DFT results

| Crystal | Space group | Case | Theory | Remark | Dislocation binding energy of the defect with charge +1, positive if attractive [eV] |
|---|---|---|---|---|---|
| cubic Si | Fd-3m | Cl on an interstitial site at the Frank sessile partial dislocation of interstitial type, Burgers vector 1/3⟨111⟩, line along ⟨110⟩, fault plane (111), core structure: 5/7 ring, with every atom fourfold, one defect per 15.4 Å of line | dielectric-dependent r2SCAN hybrid on r2SCAN geometries | the same calculation in r2SCAN missed its lab check | 2.22 |